| crystal | symmetry | system | functional | remark | result |
|---|---|---|---|---|---|
| Mn<sub>4</sub>MoTi<sub>3</sub> | Fmmm, No. 69 | - | DFT (r2SCAN) | - | density of states within about 0.4 eV of the Fermi energy 0.642 states/eV per atom; electron spin polarization in an energy window around E<sub>F</sub> -53.66 %; largest local magnetic moment (spin contribution) 0.824 μB |
| AlFe<sub>5</sub>Ti<sub>6</sub> | Immm, No. 71 | under 4 GPa | OFR2 | - | density of states within about 0.4 eV of the Fermi energy 0.822 states/eV per atom |
| ZnLi<sub>3</sub>Ni<sub>8</sub>Ge<sub>4</sub> | I4/mmm, No. 139 | - | GAM | doubtful: it relaxed to a cell whose proportions differ from the given one's by over 8% | density of states within about 0.4 eV of the Fermi energy 0.524 states/eV per atom |
| Fe3Pt2Pd | P4/mmm | spins up-up-down | DFT (r2SCAN) | - | density of states within about 0.4 eV of the Fermi energy 0.868 states/eV per atom; electron spin polarization in an energy window around E<sub>F</sub> -22.86 %; largest local magnetic moment (spin contribution) 3.293 μB; relative energy ΔE (FM start = 0) 216.9 meV per Fe atom |
| Cu2PbS3 | Cc | - | N12 | - | density of states within about 0.4 eV of the Fermi energy 0.591 states/eV per atom |
| Ni<sub>16</sub>RuCo | C2/m, No. 12 | in the CoRuCu<sub>16</sub> lattice | DFT (r2SCAN) | - | density of states within about 0.4 eV of the Fermi energy 1.093 states/eV per atom; electron spin polarization in an energy window around E<sub>F</sub> -69.38 %; largest local magnetic moment (spin contribution) 2.109 μB |
| MnHf<sub>6</sub>AsP | P-6, No. 174 | AFM stacking of FM (10-11) layers | optPBE-vdW | - | density of states within about 0.4 eV of the Fermi energy 0.817 states/eV per atom |
| Pt<sub>5</sub>Mn<sub>3</sub> | P2/m, No. 10 | (001)-plane biaxial strain: -0.5% | DFT (r2SCAN) | - | density of states within about 0.4 eV of the Fermi energy 0.513 states/eV per atom; largest local magnetic moment (spin contribution) 3.956 μB |
| Au<sub>2</sub>Pt<sub>9</sub>Mn | P4/mmm, No. 123 | (100)-plane biaxial strain: +1.5% | DFT (PBEsol) | - | density of states within about 0.4 eV of the Fermi energy 0.992 states/eV per atom; electron spin polarization in an energy window around E<sub>F</sub> 7.69 %; largest local magnetic moment (spin contribution) 3.683 μB; strain energy per atom 4.549 meV per atom; mean in-plane stress (negative in compression) 3.147 GPa |
| Rh<sub>3</sub>IrMo<sub>8</sub>Nb<sub>4</sub> | Cm, No. 8 | (001) in-plane biaxial strain of +3%, no out-of-plane cell relaxation | r2SCAN+SOC | - | density of states within about 0.4 eV of the Fermi energy 1.058 states/eV per atom |
| Sn<sub>8</sub>PdCuLa<sub>4</sub> | Cm, No. 8 | - | SOGGA | - | density of states within about 0.4 eV of the Fermi energy 0.408 states/eV per atom |
| Fe8GaP4 | I4/m | - | DFT (r2SCAN) | - | density of states within about 0.4 eV of the Fermi energy 0.669 states/eV per atom; electron spin polarization in an energy window around E<sub>F</sub> -15.51 %; largest local magnetic moment (spin contribution) 2.541 μB |
| Co<sub>2</sub>Si<sub>3</sub> | P-4c2, No. 116 | - | DFT (PBEsol) | - | density of states within about 0.4 eV of the Fermi energy 0.659 states/eV per atom |
| Pd2PTe3 | P-3m1 | - | rVV10 | - | density of states within about 0.4 eV of the Fermi energy 0.414 states/eV per atom |
| Hf2Nb3MoN6 | Amm2 | -3% biaxial strain in the (001) plane | MS-PBEl | - | density of states within about 0.4 eV of the Fermi energy 0.335 states/eV per atom |
| Ge<sub>6</sub>Si<sub>5</sub>C<sub>3</sub> | Cm, No. 8 | under 2 GPa | BEEF-vdW | - | density of states within about 0.4 eV of the Fermi energy 0.060 states/eV per atom |